α-cristobalite SiO$_2$(101) with a single-silanol density of 4.9 nm⁻², band of the symmetric Al-C stretch of CH3 bonded to Al (one mode per cell) at the reacting site after the step Hf-O-H* + AlMe3 → Hf-O-AlMe2* + CH4 (earlier: HfCl4 binds at O-H and loses Cl as HCl, then H2O replaces the grafted group's Cl with OH, releasing HCl (three times)), cell area 1.6 nm² | DFT (PBEsol) (remark: the product may have lower forms) | mean length of the stretching bonds 1.972 Å
Si(111) with each topmost Si atom capped by a single OH group, band of the symmetric Si-O stretch of O bonded to two Si (mixed with the symmetric Si-C stretch of CH3 bonded to Si; one mode per cell) at the reacting site after the step O-H* + SiMe3(NMe2) → O-SiMe3* + HNMe2, cell area 1.2 nm² | rev-vdW-DF2 (remark: an idealized termination; the product may have lower forms) | mean length of the stretching bonds 1.656 Å